With r²SCAN molecular dynamics, we obtain for one impact of a neutral 25 eV F atom on free-standing single-layer hexagonal BN (incident along the surface normal, aim point 0.1 Å from the topmost B, trajectory 0.10 Å from a top B and 1.38 Å from a top N, T = 0 K, depth measured down from the topmost host atom (negative above)) (remark: one trajectory, not a mean) a projectile depth position (t = 49.4 fs) of -1.39 Å, a projectile depth position (t = 73 fs) of -1.78 Å and a projectile depth position (t = 96.9 fs) of -2.09 Å. Calculations on one impact of a neutral 25 eV Xe atom on clean Si(100)-p(2×2) (buckled dimers) + 10.2 Cl/nm² (normal incidence, aim point 0.1 Å from the highest-lying Si, line–atom distances 1.85 Å (Cl, 1.0 Å above top) and 0.10 Å (Si, at top), 0 K slab, depth = distance below the highest host atom, negative when above) with r²SCAN molecular dynamics (remark: one trajectory, not a mean) yield a projectile depth position (t = 1.3 fs) of -4.65 Å, a projectile depth position (t = 11.6 fs) of -4.03 Å, a projectile depth position (t = 22.3 fs) of -3.38 Å, a projectile depth position (t = 33.5 fs) of -2.74 Å, a projectile depth position (t = 46 fs) of -2.10 Å and a projectile depth position (t = 51.9 fs) of -1.86 Å. With r²SCAN molecular dynamics, we obtain for one impact of a neutral 25 eV Ar atom on Cl-terminated Ge(100)-(2×1) (one Cl per dimer atom) (along the normal, straight-in line passing 0.71 Å from Ge (z = −2.6 Å) and 1.29 Å from Ge (z = −4.0 Å), z from the top, slab at 0 K, depth convention positive below the host's highest atom) (remark: one trajectory, not a mean) a projectile depth position (t = 1.2 fs) of -4.85 Å, a projectile depth position (t = 7.1 fs) of -4.20 Å, a projectile depth position (t = 13 fs) of -3.55 Å, a projectile depth position (t = 19 fs) of -2.90 Å, a projectile depth position (t = 25.2 fs) of -2.25 Å and a projectile depth position (t = 31.4 fs) of -1.61 Å. With r²SCAN molecular dynamics, we obtain for one impact of a neutral 25 eV Ar atom on α-quartz SiO2(0001) with a geminal silanol density of 9.7 nm⁻² (perpendicular impact aimed 1.53 Å off the topmost O and 1.77 Å off H 0.1 Å under the top, slab held at 0 K, depths counted downward from the highest host atom, negative above it) (remark: one trajectory, not a mean) a projectile depth position (t = 33.9 fs) of 0.18 Å, a projectile depth position (t = 46.9 fs) of 0.65 Å, a projectile depth position (t = 106 fs) of 0.80 Å, a projectile depth position (t = 163.2 fs) of -0.10 Å, a projectile depth position (t = 212.1 fs) of -1.30 Å and a projectile depth position (t = 248.9 fs) of -2.51 Å.